Computed values

| Crystal | Space group | Method | Occupation n_2p per C atom | Occupied C 2p band center relative to the Fermi level [eV] | Occupation n_2p per N atom | Occupied N 2p band center relative to the Fermi level [eV] |
|---|---|---|---|---|---|---|
| V4Ge2CN | P-3m1 | DFT (r2SCAN) | 3.3 | -4.65 | 4.1 | -6.41 |